Br5Na2Sb (C2), 121Sb Mössbauer spectroscopy by r²SCAN+rVV10 → δ(Sb) relative to InSb -8.46 mm/s, Sb quadrupole coupling constant 0.92 mm/s, electric field gradient Vzz at Sb -2.11 ×10²¹ V/m², EFG asymmetry parameter η at the Sb site 0.08
Ca3Cm2Sb3O14 (P-1) by DFT-r2SCAN → calculated band-gap energy 0.0 eV
Sr2Ni3IrSn4 (P-4m2) by DFT-r2SCAN → plasma energy ħω_p 4.14 eV, Fermi-surface rms average of vF 5.57 ×10⁵ m/s, λ × ρ0 16.5 ×10⁻¹⁶ Ω m², lowest plasma frequency ωp 3.02 eV, largest principal plasma frequency 4.60 eV, resistivity scaling figure of merit ρλ for the best axis 12.9 ×10⁻¹⁶ Ω m²
C28H24CoN18 (P-1) by DFT-HSE06 → calculated band-gap energy 4.3 eV
Sc3MgO (scandium magnesium oxide) (Pmmm) by DFT-r2SCAN → average QTAIM atomic volume of Sc 17.6 Å^3, average QTAIM atomic volume of Mg 26.2 Å^3, average QTAIM atomic volume of O 12.4 Å^3
ScAuSi (scandium gold silicide) (Pnma) by DFT-r2SCAN → fraction of incident sunlight absorbed by an opaque specimen 48 %, visible light transmission (VLT) through a 10 nm film 21 %, spectral width of the indefinite-permittivity range 0.00 eV, average interband ε₂ between 800 and 2500 nm 25
LaMn3Rh4O12 (Im-3) by r²SCAN+U → conduction-band density-of-states effective mass 3.7 m₀, effective density of states in the conduction band at 300 K 1.8e+20 cm^-3, energy offset of the next same-spin conduction band 0.02 eV, effective mass of holes 3.0 m₀, hole density-of-states effective mass 14 m₀, effective density of states in the valence band at 300 K 1.3e+21 cm^-3
YPd2Ga5 intermetallic (Immm) by DFT-r2SCAN → electric field gradient Vzz at Y 7.20 ×10²¹ V/m², EFG asymmetry parameter η at the Y site 0.02, electric field gradient Vzz at Pd -1.88 ×10²¹ V/m², EFG asymmetry parameter η at the Pd site 0.61, unsigned quadrupole coupling constant (QCC) of Pd 30.0 MHz, position of the highest-frequency peak in the palladium NQR spectrum 8.47 MHz
GeLa2Si3 (Fmmm) by DFT-r2SCAN → average volume per atom 22 A^3/atom
Ag3SiF8 (C222) by DFT-r2SCAN → average QTAIM atomic volume of Ag 20.0 Å^3, average QTAIM atomic volume of Si 2.3 Å^3, average QTAIM atomic volume of F 14.7 Å^3
PuIn intermetallic (P4/mmm) by DFT-r2SCAN → g(EF) 1.23 per eV per atom
TlRhVCl6 (thallium rhodium vanadium chloride) (P312) by DFT-HSE06 → maximum absolute site-projected moment within V spheres 2.46 Bohr magnetons